fluorite-type CoSi2 [Fm-3m] was studied in PBE, where its min. optical phonon freq. at Γ (imag. as negative) equals 325.2 cm-1.
Within r²SCAN, Li<sub>5</sub>VF<sub>8</sub> [Cmmm] is found to have a largest atomic spin magnetic moment of 1.850 μB.
AlB4N4Sb [Cm] was studied in rev-vdW-DF2, where its calculated bandgap energy equals 0.00 eV.
Within rigid-ion Morse (force field), Ba2SnTiO6 [Amm2] (+1.5% uniaxial strain along [001]) (remark: doubtful) is found to have a strain energy of 2.165 meV atom⁻¹ and a longitudinal stress in uniaxial tension (+) or compression (−) of 3.412 GPa.
Within r²SCAN, an atomically thin sheet of NbMoTe<sub>4</sub> (strained +1% along both in-plane axes) is found to have a work function Φ of 5.03 eV.
Within PBE+D3(BJ), Sn<sub>4</sub>S<sub>5</sub>Se<sub>3</sub> [P3m1] (biaxial ε<sub>∥</sub> = +1%, (0001) plane) is found to have a directionally averaged hole effective mass (harmonic mean) of 0.620 m0, a strain energy of 1.871 meV atom⁻¹ and a mean biaxial stress (tension positive) of 1.338 GPa.
orthorhombic barium plumbate (biaxial ε<sub>∥</sub> = +1.6%, (001) plane) was studied in PET-OMat-S (machine-learned potential), where its strain energy equals 4.316 meV atom⁻¹ and its mean biaxial stress (tension positive) equals 2.572 GPa.
Within MACE-MPA-0 (machine-learned potential), HoAuSn [F-43m] ((001) plane strained biaxially by +3%, remaining dimensions unchanged) is found to have a strain energy of 26.57 meV atom⁻¹ and a mean biaxial stress (tension positive) of 5.349 GPa.